compound, symmetry, functional, atomic volume [Å³/atom]
Ir1 Ru1 Si1, Pnma, HSE06, 13.0